Formula  Space group  System  Theory  Remark  Result
Al$_{4}$As$_{4}$SeZn  R3m, No. 160  -  rSCAN  doubtful: it includes the strain energy of another functional's geometry  energy of formation -0.7 eV per atom
(110) Ag$_{8}$Au surface  I4/mmm, No. 139  6.1 Å film  r2SCAN+SOC  doubtful: the k-mesh, or the interpolation on it, may be too coarse  density of states within about 0.2 eV of the Fermi level 0.324 states/eV per atom
Ca2Fe2O4BrCl  Cm  -  CHGNet 0.3.0 (machine-learned potential)  -  transverse speed of sound in a polycrystal 2.293 km/s; elastic Debye temperature 295.2 K
ClFGe  P1, No. 1  V$_\text{Cl}^{×}$ (2-fold site), 36-atom cell  rVV10  -  mean outward shift of the defect site's first shell of neighbours -0.388 Å; largest shift of a host atom 1.194 Å
MgZrSb  -  (001) film, about 7 Å thick (on the ordered crystal's own axes), with Zn for the outermost Mg  HSE06 hybrid DFT  -  calculated band gap 0.0 eV
Ag$_{2}$O$_{3}$Si  Pmmn, No. 59  -  r2SCAN+rVV10  doubtful: it includes the strain energy of another functional's geometry  energy of formation -1.5 eV per atom
Pd5Ni  P4/mmm  -  PET-OMat-S (machine-learned potential)  -  elastic constant C44 78.65 GPa; Poisson's ratio (Hill average) 0.362; longitudinal speed of sound in a polycrystal 4.528 km/s; transverse speed of sound in a polycrystal 2.103 km/s; elastic Debye temperature 288.5 K
CoFe$_{2}$Mn$_{3}$  Cmm2, No. 35  -  DFT (PBEsol)  -  energy of formation 0.1 eV per atom
CsIF  I4/mmm  (110) surface, 9.3 Å film  HSE06 hybrid DFT  -  calculated smallest direct gap 3.368 eV
Au2Ag8Zn  -  (001) film, about 12 Å thick (on the ordered crystal's own axes), with Cd for the outermost Ag  r2SCAN meta-GGA  -  density of states within about 0.2 eV of the Fermi level 0.285 states/eV per atom
O$_{5}$Sr$_{2}$W  C2, No. 5  -  DFT (PBEsol)  -  mean electron mass 2.71 electron masses
Ba$_{2}$Bi$_{2}$Mg  C2/c, No. 15  Au$_\text{Mg}$, 1 in 6  DFT-LDA  doubtful: it includes the strain energy of another functional's geometry  substitution energy 0.9 eV
GaInS$_{3}$  P6$_{1}$, No. 169  -  DFT-LDA  doubtful: it includes the strain energy of another functional's geometry  energy of formation -0.7 eV per atom
CuSTl  P4/nmm, No. 129  -  DFT-LDA  -  calculated band gap 0.0 eV
(11-20) AuNSr$_{2}$ surface  R3m, No. 160  7.6 Å film  r2SCAN meta-GGA  -  electron affinity 1.6 eV
(110) Hf$_{3}$Mn$_{2}$Pd surface  P4/mmm, No. 123  4.5 Å film  r2SCAN+rVV10  doubtful: it includes the strain energy of another functional's geometry  surface energy 2.0 J/m²
Ga$_{8}$S$_{3}$Se$_{5}$  P3m1, No. 156  Si$_\text{Ga}$ (site 3 of 8), 4.17% Si  r2SCAN+D3(BJ)  -  lattice constant a 3.680 Å; lattice constant c 31.57 Å; mean distance from the doped site to its 4 nearest neighbours 2.368 Å; change in volume per atom -0.881 %
CaO$_{3}$Sn  P2$_{1}$/c, No. 14  V$_\text{Ca}^{×}$, 40-atom cell, from the pure elements  MACE-MPA-0 (machine-learned potential)  -  defect formation energy 7.4 eV
O$_{9}$ReW$_{2}$  Cmmm, No. 65  Ta$_\text{W}$, 1 in 4  r2SCAN meta-GGA  -  substitution energy -2.0 eV
monoclinic Sr₄SbAsBr₂  P2₁/m  -  r2SCAN meta-GGA  -  volume 35 Å³ per atom
(100) Au$_{6}$Pd$_{2}$Ta surface  C2/m, No. 12  11.7 Å film  DFT (PBEsol)  doubtful  density of states within about 0.2 eV of the Fermi level 0.483 states/eV per atom
Lu$_{2}$Te$_{3}$  Fddd, No. 70  V$_\text{Lu}^{×}$ (site 2 of 2), 40-atom cell  HSE06 hybrid DFT  -  calculated widest gap near the Fermi level 1.161 eV; calculated gap between filled and empty levels 0.000 eV
(11-20) Br$_{6}$PbRbTl surface  P312, No. 149  7.5 Å film  PBEsol+D3(BJ)  -  ionization potential 6.6 eV
Se$_{6}$VZr$_{2}$  C2/m, No. 12  -  HSE06+D3(BJ)  -  energy of formation -1.3 eV per atom